DFT results

Calculations on Sr6BiAl(BO3)6 (R-3, No. 148) with HSE06 yield a calculated minimum direct band gap of 5.59 eV and a calculated E_gap with SO coupling of 4.48 eV.